rMS-RPBEl run on In1 Ti2 [P63/mmc] finished: ΔEf = -0.2 eV atom⁻¹
HSE06 hybrid DFT run on Se4 Sn1 Y2 [C2/m] finished: ΔEf = -1.6 eV atom⁻¹
r2SCAN+rVV10 run on As4 In4 S1 Zn1 [R3m] finished: ΔEf = -0.4 eV atom⁻¹
RPA@r2SCAN run on NaMgTlF4 [I4mm] finished: ΔEf = -3.0 eV atom⁻¹
r2SCAN+rVV10 run on MgPb4S5 [R3m] finished: ΔEf = -0.7 eV atom⁻¹
RPA@r2SCAN run on ordered Ga0.5Al0.5P [R3m] finished: ΔEf = -0.7 eV atom⁻¹
r2SCAN+D3(BJ) run on GeBiTe2Se [C2] finished: ΔEf = -0.2 eV atom⁻¹
HSE06 hybrid DFT run on C1 Mg1 Ti2 [R3m] finished: ΔEf = -0.6 eV atom⁻¹
WC run on Hf1 Pt1 Si1 [P-62m] (remark: doubtful: it includes the strain energy of another functional's geometry) finished: ΔEf = -1.1 eV atom⁻¹
r2SCAN meta-GGA run on C1 Mg2 N1 Ti4 [P-3m1] finished: ΔEf = -0.8 eV atom⁻¹
DFT (PBEsol) run on La2Co2GeSi [P4mm] finished: ΔEf = -0.7 eV atom⁻¹
HSE06 hybrid DFT run on Al2 Au1 Nb1 [P4/mmm] finished: ΔEf = -0.3 eV atom⁻¹
rVV10 run on 2H-SnS2 [P-3m1] finished: ΔEf = -0.5 eV atom⁻¹ [experimental value: formation enthalpy -153.6 kJ/mol (298 K)]
AM05 run on In4 Pb3 Sn1 [C222] finished: ΔEf = 0.0 eV atom⁻¹
TM run on Cu1 Ga2 Li1 Se4 [I-42m] (remark: doubtful: it includes the strain energy of another functional's geometry) finished: ΔEf = -0.6 eV atom⁻¹
DFT-LDA run on Ir1 K1 O6 Rb2 [Fm-3m] finished: ΔEf = -1.3 eV atom⁻¹